Computed values

- Mn2RuC6N6 (#162): MACE-MPA-0 (machine-learned potential) (remark: not the ground state) volume 14.7 Å^3/atom